| Compound | Space group | System | Functional | Remark | Integrated spin density summed over all Au sites [electrons] | Integrated spin density summed over all F sites [electrons] | Integrated spin density summed over all Si sites [electrons] |
|---|---|---|---|---|---|---|---|
| diamond cubic silicon | Fd-3m, No. 227 | fluorine interstitial defect adjacent to gold at a substitutional site, spin-1/2 center with charge -1, near-Cs symmetry | HSE06 hybrid DFT | sensitive to the k-mesh | 0.17 | 0.01 | 0.82 |